Simulation summary

compound & space group & system & functional & remark & result \\
\hline
Nb diffusion along the Σ11 (113)[1-10] symmetric tilt grain boundary in fcc Ir & - & - & DFT-r2SCAN & this method missed its lab check & migration barrier of the Nb_Ir–V_Ir complex in the [1-10] direction 1.53 eV; migration barrier of the Nb_Ir–V_Ir complex in the [33-2] direction 2.58 eV \\
SiIN(CH$_{3}$)$_{2}$* → N(CH$_{3}$)$_{2}$* + SiI* on the Si/Ti-terminated C54-TiSi$_{2}$(131) surface, indexed with a < b < c & - & - & RPBE//rev-vdW-DF2 & not checked against measurements; a bond is so stretched that an adsorbate may be little more than its pieces & ΔE of reaction with adsorbates at infinite separation 0.06 eV \\
cubic InP & F-43m & substitutional In on the P site at the P-core 90° Shockley partial, Burgers vector 1/6⟨112⟩, line along ⟨110⟩, glide plane (111), core structure: glide set, with the double-period reconstruction, one defect per 16.7 Å of line & HSE06 on r²SCAN geometries & the same calculation in r2SCAN missed its lab check in Si & E$_{b}$ to the dislocation (E$_{b}$ > 0 attractive), E$_{F}$ at midgap, q$_{core}$ = 0, q$_{bulk}$ = +1 2.14 eV; segregation energy to the dislocation for charge state 0, sign chosen so that positive means attraction 2.19 eV; segregation energy to the dislocation for charge state -1, sign chosen so that positive means attraction 2.18 eV; segregation energy to the dislocation for charge state -2, sign chosen so that positive means attraction 2.36 eV \\
normal Si-Si bond in the near-interface region of SiO$_{2}$ on (001)-oriented Si (model 2) & - & 1.9 Å into the Si from interface 1, total charge +1, reaction: Si-H-Si → Si-Si + H on a nearby anion & DFT-HSE06 & one path at one site in one model; not checked against measurements & barrier for the forward reaction 1.46 eV \\
clean (2×2)-reconstructed GaAs(111)A surface & - & reaction Zn(CH3)2(g) → ZnCH3* + CH3* (dissociative adsorption; ZnCH3 goes to the As atom and CH3 to the Ga atom) at two bonded surface atoms (bare Ga and bare As), 1.66 nm² surface cell & rev-vdW-DF2//r²SCAN+rVV10 & not checked against measurements & adsorption energy before reaction (negative if bound) -0.34 eV; energy change on going from the separated reactants to the product -1.20 eV \\
amorphous In$_{2}$O$_{3}$ & - & In atom (neighbours O at 2.13, 2.17, 2.19, 2.22 and 2.33 Å; H at 1.91 Å; nearest metal In at 3.25 Å; 1.91 Å from the defect) at an O vacancy holding one H (charge +1; as H on metal; the missing O was bonded to 4 In; nearest metals In at 2.1 Å, In at 2.1 Å, In at 2.4 Å, In at 2.5 Å and In at 3.5 Å) & LAK ΔSCF on r²SCAN geometries & not checked against measurements; a learned potential made the glass; without the cell's charged background, about 0.2 eV higher per unit of positive charge & In 3d core-level binding energy shift relative to the In average in the defect-free film 0.34 eV \\
zinc-blende ZnS & - & Ag atom occupying a Zn lattice site, lowest-energy configuration for each charge state & DFT-HSE06 & not checked against measurements & relaxation volume at charge -1, Fermi level at the top of the valence band 7.1 Å³; relaxation volume (charge state -1, electron reservoir at the CBM) -3.1 Å³; slope of defect formation energy vs. (001) biaxial tensile strain, charge state -1, Fermi level at VBM -27 meV/%; strain derivative of the defect formation energy under uniaxial tension along [110], charge state -1, Fermi level at the VBM -14 meV/% \\
decomposition CHCC* → CH* + C2* on CuAl(001) in its η2 phase (Al/Cu-terminated, axes b < c < a) & - & - & harmonic transition-state theory on optB88-vdW//rev-vdW-DF2 & the same calculation in rev-vdW-DF2 missed its lab check on barriers; the surface itself rearranges; a much lower path may exist & base-10 logarithm of the forward reaction rate constant in s⁻¹ at 200 °C -6.8; base-10 logarithm of the forward reaction rate constant in s⁻¹ at 300 °C -3.3; base-10 logarithm of the forward reaction rate constant in s⁻¹ at 400 °C -0.9; base-10 logarithm of the per-site reverse rate constant in s⁻¹ at 300 °C and unit coverages 0.5 \\
O vacancy with added N near the Al$_{2}$O$_{3}$/In$_{0.5}$Ga$_{0.5}$As(110) interface & - & in amorphous Al$_{2}$O$_{3}$, 0.3 Å from interface 1, where Al$_{2}$O$_{3}$ meets the top (110) surface of In$_{0.5}$Ga$_{0.5}$As & DFT-HSE06 & one site in one model & total spin magnetisation in charge state 0 1 μB; shortest interatomic distance from the N atom to a bonded neighbour, Al, charge state 0 1.769 Å; atomic charge of N in the intrinsic atomic orbital basis, charge state 0 -1.07 e; Hirshfeld spin moment of the As atom carrying the most spin, charge state 0 0.65 μB \\
an intermediate of the gas-phase protolysis Ta(OH)2I3 + H2O → Ta(OH)3I2 + HI & - & singlet, whose only reacting bonds are the old H-O and the new Ta-O & PW6B95-D3(BJ)//ωB97X-D3(BJ) & not checked against measurements & enthalpy minus the summed enthalpies of the isolated reactants, all at 298 K -11.4 kJ mol⁻¹ \\
non-crystalline Al$_{2}$O$_{3}$ layer over a non-crystalline InGaZn$_{4}$O$_{7}$ underlayer & - & O atom (bonded to 3 Al at 1.77 to 1.85 Å; 1.6 Å into the amorphous Al2O3 from the interface) in a stack & PBEsol ΔSCF on HSE06 geometries & atoms' shifts narrowly missed their lab check; one small model of the interface & ΔE$_{B}$(O 1s) referenced to the average line position inside the a-Al$_{2}$O$_{3}$ layer -0.33 eV; ΔE$_{B}$(O 1s, initial state) relative to the amorphous Al$_{2}$O$_{3}$ interior mean -0.36 eV; final-state (relaxation) component of the O 1s chemical shift referenced to the mean peak position inside the amorphous Al$_{2}$O$_{3}$ 0.03 eV \\
amorphous In-Ga-O with In:Ga = 2:1 & - & O atom (bonded to 3 In; 2.07 Å from the defect) at an O vacancy holding two H (charge +2; as one H on metal and a hydroxyl; the missing O was bonded to 4 In; nearest metals In at 2.1 Å, In at 2.2 Å, In at 2.5 Å, In at 2.6 Å and Ga at 3.6 Å) & DFT-r2SCAN & not checked against measurements; a learned potential made the glass; without the cell's charged background, about 0.2 eV higher per unit of positive charge; with the core hole its sign may differ & initial-state O 1s binding energy relative to the average for oxygen in the defect-free film -0.42 eV; initial-state O 1s core-level binding energy shift relative to the same atom in the defect-free structure 0.22 eV \\